Simulation summary

MgPbSSe (R3m) (uniaxial strain ε = -2.4% along [0001]) was studied in DFT-PBEsol (remark: without LO-TO splitting), where its highest zone-center phonon frequency equals 231 cm-1.
intermetallic Rh$_{2}$Au$_{4}$In$_{7}$Sn (Pm) was studied in PET-OMat-S (machine-learned potential) (remark: without LO-TO splitting), where its highest zone-center phonon frequency equals 180 cm-1.
trigonal ordered W0.5Mo0.5AsBr (P3m1, No. 156) was studied in PET-MAD-S 1.6+D3(BJ) (machine-learned potential) (remark: without LO-TO splitting), where its highest zone-center phonon frequency equals 320 cm-1.
Ir2Co5 (R-3m) was studied in PET-OMat-S (machine-learned potential) (remark: without LO-TO splitting), where its highest zone-center phonon frequency equals 265 cm-1.
Within Stillinger-Weber (force field), ordered HgS$_{0.4}$Te$_{0.6}$ (I-4m2) (remark: without LO-TO splitting) is found to have a highest zone-center phonon frequency of 329 cm-1.
Within SG4, the lithium mercury thallium telluride LiHg$_{2}$TlTe$_{4}$ (I-42m) (remark: without LO-TO splitting) is found to have a highest zone-center phonon frequency of 331 cm-1.
Within DFT-PBEsol, Al$_{3}$N$_{2}$As (I-4m2) ((001)-plane biaxial strain: +1.5%, cell clamped out of plane) (remark: without LO-TO splitting) is found to have a highest zone-center phonon frequency of 579 cm-1.
Within PET-OMat-S (machine-learned potential), Cr5Co (Cmmm) (remark: without LO-TO splitting) is found to have a highest zone-center phonon frequency of 309 cm-1.
Within AM05, MgAuF5 (P-1) (remark: without LO-TO splitting) is found to have a highest zone-center phonon frequency of 628 cm-1.
CsCl-type AgCd was studied in DFT-PBEsol (remark: without LO-TO splitting), where its highest zone-center phonon frequency equals 138 cm-1.
Within SevenNet-0 (machine-learned potential), intermetallic Ta$_{3}$Pd (Pm-3n) (remark: without LO-TO splitting) is found to have a highest zone-center phonon frequency of 179 cm-1.
Within DFT-HSE06, NbMoPtAl5 (Pmm2) (remark: without LO-TO splitting) is found to have a highest zone-center phonon frequency of 391 cm-1.